Within PET-OMat-S (machine-learned potential), SrZnBiH (11-20) (space group P3m1) (11.2 Å thin film) is found to have an E_surf of 0.44 J m-2.

Ca2Au3Zn6 (space group P-62m) was studied in r²SCAN (remark: doubtful), where its mean density of states in a window of roughly ±0.4 eV centred on E_F equals 0.360 states/eV per atom.

Pt2AgS3 (space group P-3m1) was studied in GGA-PBEsol, where its C44 equals 16.69 GPa, its highest Gamma-point phonon wavenumber of the calculated cell equals 358.6 1/cm, its Poisson's ratio from the Hill-averaged bulk and shear moduli equals 0.351, its longitudinal sound velocity v_l (polycrystalline) equals 3.460 km/s, its transverse acoustic velocity v_T in polycrystalline form equals 1.658 km/s and its Debye temperature Θ_D from the average sound velocity equals 211.9 K.

Within GGA-PBEsol, the point defect Rh(Cu) in delafossite LaCuO2 (space group R-3m) (1 out of 8) is found to have a total spin magnetic moment of the cell of 2 Bohr magnetons and a largest local spin magnetic moment μ_spin of 1.427 Bohr magnetons.

Within GGA-PBEsol, AuAsO4 (space group I-4) is found to have a calculated band gap of 1.99 eV.

In the lab, CsMnBr3 (P63/mmc) shows an ordered moment of 3.5 μB (CsNiCl3 type, for Mn, 4.5 K). Within r²SCAN, CsMnBr3 (space group P63/mmc) (remark: not the ground state) is found to have a largest local spin magnetic moment μ_spin of 4.600 Bohr magnetons and an orbital magnetic moment of the most magnetic element of 0.013 Bohr magnetons.

Within GGA-PBEsol, the point defect Nb(Si) in beta-Y2Si2O7 (space group C2/m) (1 out of 6) (remark: doubtful: two programs disagree under PBEsol) is found to have a largest local spin magnetic moment μ_spin of 0.405 Bohr magnetons.

KAuCl2 (11-20) (space group P6_3/mmc) (9.9 Å thin film) was studied in HSE06, where its electron affinity equals 2.06 eV.

PdAuCuSn2 (space group P3m1) was studied in GGA-PBEsol, where its lowest zone-center optical phonon frequency (negative if imaginary) equals 37.40 1/cm.

PdAuSnSb (space group P3m1) was studied in N12, where its mean density of states in a window of roughly ±0.2 eV centred on E_F equals 0.397 states/eV per atom and its ⟨v_F⟩ equals 8.778 10⁵ m/s.

A neutral Pd interstitial in LaY2Pd9 (space group P4/mmm) (24-atom cell, from the pure elements) was studied in r2SCAN+D3(BJ), where its ΔE_f equals 1.77 eV.

The point defect Bi(Sn) (4-fold site) in SrPdAuSn2 (space group Cmme) (1 out of 12) was studied in r2SCAN+D3(BJ)-ATM+SOC, where its mean density of states in a window of roughly ±0.4 eV centred on E_F equals 0.417 states/eV per atom.

Ag3Al5 (space group P2/m) was studied in TM, where its mean density of states in a window of roughly ±0.4 eV centred on E_F equals 0.310 states/eV per atom.

The point defect Cu(Si) in Zn2SiO4-V (space group Imma) (1 out of 4) was studied in r2SCAN+rVV10, where its total spin magnetic moment of the cell equals 3 Bohr magnetons and its largest local spin magnetic moment μ_spin equals 0.939 Bohr magnetons.

The point defect Ba(Sr) in SrAg2Si2 (space group I4/mmm) (1 out of 5) was studied in GGA-PBEsol, where its mean density of states in a window of roughly ±0.4 eV centred on E_F equals 0.312 states/eV per atom.

The point defect V(F)× (site 3 of 3) in a sheet of MgSb2F8 (calculated in a cell of 33 atoms) was studied in r²SCAN, where its total spin magnetic moment of the cell equals 1 Bohr magnetons and its largest local spin magnetic moment μ_spin equals 0.114 Bohr magnetons.

Within HSE06, the point defect V(Se)× (site 3 of 7) in TaMo3Se7Te (space group Cm) (24-atom cell, μ_i = μ_i(pure element)) (remark: doubtful: it includes the strain energy of another functional's geometry) is found to have a ΔE_f of 2.99 eV.

The (100) surface of CrB (space group Cmcm) (7.2 Å film) was studied in GGA-PBEsol (remark: doubtful: the cells may be in different spin or electronic states, so their differences needn't come from the stated change), where its mean density of states in a window of roughly ±0.2 eV centred on E_F equals 0.782 states/eV per atom.

Within r²SCAN, W substituting for Pd in PdAl (space group P213) (1 in 16) is found to have a mean density of states in a window of roughly ±0.4 eV centred on E_F of 0.324 states/eV per atom.

Within TPSS, Al5PAsSb3 (space group R3m) (remark: doubtful: it includes the strain energy of another functional's geometry) is found to have a heat of formation of -0.24 eV atom⁻¹.

Bi substituting for Mn in Rb2MnF4 (space group C2/m) (1 in 4) was studied in PBEsol+U (remark: doubtful), where its calculated largest spacing between adjacent energy levels near the Fermi level equals 1.696 eV.

Within GGA-PBEsol, the (100) surface of Z-phase TaCrN (space group P4/nmm) (4.5 Å film) (remark: doubtful) is found to have an average nearest-neighbor distance of 1.992 angstrom, a geometric slab thickness excluding atomic radii of 3.151 angstrom and a shortest interatomic contact of 1.942 angstrom.

Within r2SCAN+D3(BJ), Zr3TiSe8 (space group R-3m) is found to have a heat of formation of -1.49 eV atom⁻¹.

Within r²SCAN, the point defect Cd(Au) (5-fold site) in LaAu3In4 (space group P4/mmm) (1 out of 12) is found to have a substitution energy of 0.75 eV.

The point defect Nb(Al) in MoSi2-type Cr2Al (1 out of 9) was studied in GGA-PBEsol, where its substitution energy equals 0.62 eV.

Within GGA-PBEsol, the point defect Ge(P) in FePO4 (space group C2) (1 out of 4) is found to have an a of 7.423 angstrom, a b lattice parameter of 7.476 angstrom, a unit-cell edge length c of 5.264 angstrom, an average nearest-neighbor distance at the 4-coordinate dopant site of 1.757 angstrom and a change in average atomic volume of 0.325 %.

Within r²SCAN, the point defect As(Se) (next to 1 Hg and 3 Zn) in HgZn3Se2Te2 (space group R3m) (dopant: As, 25%) is found to have an a of 4.180 angstrom, a unit-cell edge length c of 42.67 angstrom, an average nearest-neighbor distance at the 4-coordinate dopant site of 2.491 angstrom and a change in average atomic volume of -1.179 %.

Ta2Si (100) (space group Pnma) (6.7 Å thin film) was studied in LDA (remark: doubtful: it includes the strain energy of another functional's geometry), where its E_surf equals 3.45 J m-2.

Within r2SCAN+D3(BJ), the point defect V(In)× in CuInSn2 (space group P4/mmm) (calculated in a cell of 32 atoms) is found to have a mean density of states in a window of roughly ±0.4 eV centred on E_F of 0.371 states/eV per atom.

Fe5Co4Ni (space group P4/m) was studied in MACE-MPA-0 (machine-learned potential), where its atomic volume equals 11.7 Å^3/atom.

Within optPBE-vdW, Ba5Ga5Sn (space group P-6m2) (remark: doubtful) is found to have a mean density of states in a window of roughly ±0.4 eV centred on E_F of 0.423 states/eV per atom.

Within GGA-PBEsol, the point defect Ag(Pd) (13-fold site) in Pd3B (space group Pnma) (1 out of 24) is found to have a substitution energy of 0.69 eV.